Calculated properties

At the r2SCAN level, Si-site Zn (ZnSi) in zircon-type ZrSiO4 (remark: the spin is unsure; this charge state isn't settled) shows a Zn site-projected magnetic moment inside the PAW augmentation sphere, defect charge 0 of 0.26 Bohr magnetons.